Calculated properties

formula & space group & method & remark & energy of mixing from CaBiBO4 and CaBiAlO4 in the C2/m structure [meV/atom] \\
\hline
Ca2Bi2AlBO8 & Cm & MACE-MPA-0+D3(BJ) (machine-learned potential) & doubtful: the cell and its end members may not have kept one structure & 22.99 \\